Computed values

[r2SCAN+rVV10] Sr2GaSiP in P21/m, 300 K: upper cut-off frequency enclosing 50% of the integrated spectral thermal conductivity κ(ω) = 47 cm^-1, upper cut-off frequency enclosing 90% of the integrated spectral thermal conductivity κ(ω) = 115 cm^-1
[DFT-r2SCAN] NaTmGeO4 in Pnma, at 600 K: upper cut-off frequency enclosing 50% of the integrated spectral thermal conductivity κ(ω) = 54 cm^-1, upper cut-off frequency enclosing 90% of the integrated spectral thermal conductivity κ(ω) = 151 cm^-1